DFT results

| formula | case | functional | remark | result |
|---|---|---|---|---|
| slab of Pca2_1 Hf0.5Zr0.5O2(111) in contact on both sides with the (111) surface of short-circuited platinum electrodes | 6 cation planes thick, ordered alloy, fcc Pt strained to fit the film, abrupt single-domain model, polarization counted from cubic fluorite, with 1/2 O removed and 1/2 N added for each outermost cation at its top interface, polarized toward the top interface | r2SCAN+rVV10 | not checked against measurements; an electrode reconstructed; an energy is sensitive to the k-mesh; an electrode reconstructed in the reference capacitor; includes any change in the interface's reconstruction | energy change from the stoichiometric interface (relative to O2 and N2 at 0 K, uncorrected) 3.43 eV per O replaced |
| shorted FeCAP made of (001)-oriented Pca21 Hf0.5Zr0.5O2 and (111)-oriented, titanium-terminated TiN electrodes | 8 cation planes thick, ordered alloy, rock-salt TiN strained to fit the film, abrupt single-domain model, polarization counted from cubic fluorite, with 1/2 O removed and 1/2 N added for each outermost cation at its top interface, polarized toward the top interface | PBEsol on r2SCAN+rVV10 geometries | not checked against measurements; the film became distorted at an interface; the reference film became distorted at an interface; includes any change in the interface's reconstruction | energy change from the stoichiometric interface (relative to O2 and N2 at 0 K, uncorrected) 1.73 eV per O replaced |
| slab of Pca2_1 Hf0.5Zr0.5O2(111) in contact on both sides with the (111) surface of short-circuited iridium electrodes | 6 cation planes thick, ordered alloy, fcc Ir strained to fit the film, abrupt single-domain model, polarization counted from cubic fluorite, with 1/2 O removed and 1/2 N added for each outermost cation at its top interface, polarized away from the top interface | PBEsol with a finer k-mesh on r2SCAN+rVV10 geometries | not checked against measurements; includes any change in the interface's reconstruction | energy change from the stoichiometric interface (relative to O2 and N2 at 0 K, uncorrected) 2.41 eV per O replaced |
| Pca2_1 Hf0.5Zr0.5O2(001) ferroelectric capacitor with Si-terminated CoSi2(001) electrodes under short-circuit boundary conditions | 8 cation planes thick, ordered alloy, fluorite-type CoSi2 strained to fit the film, abrupt single-domain model, polarization counted from cubic fluorite, with 1/2 O removed and 1/2 F added for each outermost cation at its top interface, polarized away from the top interface | LDA on r2SCAN+rVV10 geometries | not checked against measurements; the electrode is strained by up to 5.1%; includes any change in the interface's reconstruction | energy change from the stoichiometric interface (relative to O2 and F2 at 0 K, uncorrected) 0.65 eV per O replaced |